First-principles data

ωB97X-D3(BJ) gives gaseous IrF3Cl⁻ (triplet, anion of: chlorotrifluoroiridium) a zero point energy (ZPE) of 0.193 eV, a minimum harmonic frequency ω_min of 145 cm⁻¹ and a highest ν_harm of 642 cm⁻¹.

ωB97X-D3(BJ) gives gaseous Cu(PMe3) (name: (trimethylphosphine)copper) a zero point energy (ZPE) of 3.124 eV.

ωB97X-D3(BJ) predicts that gaseous BH3(OMe2)⁺ (doublet, cation of: (dimethyl ether)trihydridoboron) has a zero point energy (ZPE) of 3.005 eV.

ωB97X-D3(BJ) predicts that gaseous S2F2⁻ (doublet, anion of: disulfur difluoride) has a zero point energy (ZPE) of 0.117 eV.

ωB97X-D3(BJ) predicts that gaseous InHBr2⁻ (doublet, anion of: dibromohydridoindium) has a zero point energy (ZPE) of 0.181 eV.

ωB97X-D3(BJ) predicts that gaseous Ti(OMe)3 (name: trimethoxotitanium) has a zero point energy (ZPE) of 3.392 eV.

ωB97X-D3(BJ) predicts that gaseous GeCl3(OMe)⁻ (doublet, anion of: trichloro(methoxy)germane) has a zero point energy (ZPE) of 1.231 eV.

ωB97X-D3(BJ) gives gaseous Pd(allyl)2⁻ (doublet, anion of: bis(allyl)palladium) (remark: the ion is at best metastable) a zero point energy (ZPE) of 3.694 eV.

ωB97X-D3(BJ) gives gaseous GaFCl (name: chlorofluorogallium) a zero point energy (ZPE) of 0.076 eV.

ωB97X-D3(BJ) gives gaseous Si(OH)(OEt)⁺ (doublet, cation of: ethoxo(hydroxo)silicon) a zero point energy (ZPE) of 2.324 eV.

ωB97X-D3(BJ) predicts that gaseous Cu(vtms) (name: (vinyltrimethylsilane)copper) has a zero point energy (ZPE) of 4.208 eV.

ωB97X-D3(BJ) predicts that gaseous ReI4⁻ (quintet, anion of: rhenium tetraiodide) has a zero point energy (ZPE) of 0.065 eV, a minimum harmonic frequency ω_min of 22 cm⁻¹ and a highest ν_harm of 217 cm⁻¹.

ωB97X-D3(BJ) predicts that gaseous GaMe3(NMe3)⁺ (doublet, cation of: trimethyl(trimethylamine)gallium) has a zero point energy (ZPE) of 6.277 eV.

ωB97X-D3(BJ) gives gaseous ReH4 (name: rhenium tetrahydride) a zero point energy (ZPE) of 0.725 eV, a minimum harmonic frequency ω_min of 424 cm⁻¹ and a highest ν_harm of 2186 cm⁻¹.

ωB97X-D3(BJ) predicts that gaseous SiF3(OtBu)⁺ (doublet, cation of: (tert-butoxy)trifluorosilane) has a zero point energy (ZPE) of 3.638 eV.

ωB97X-D3(BJ) gives gaseous SiEt3Cl (name: chlorotriethylsilane) a zero point energy (ZPE) of 5.465 eV.